{"formula": "otherwise H-covered Si(001)-2×1", "case": "reaction F* + H* → HF(g) (recombinative desorption) at facing atoms of two dimer rows (Ge-F and Ge-H), 2.36 nm² cell", "xc": "r2SCAN+rVV10", "remark": "a state with two lone dangling bonds may have a lower, spin-polarized form", "ZPE correction to the reaction energy, to the separated products [eV]": -0.01}
{"formula": "H-terminated Ge(111) (one H per surface Ge atom)", "case": "etch step (*Ge)SiH3 → *GeH + SiH2(g) (SiH2 leaving), simulation cell of 1.25 nm²", "xc": "r2SCAN+rVV10", "ZPE correction to the reaction energy, separated products [eV]": -0.16}